DFT results

compound & system & functional & conduction band minimum below the vacuum level [eV] \\
\hline
gamma-triphosphorus pentanitride(100) surface & 3.9 Å film & LAK & 4.96 \\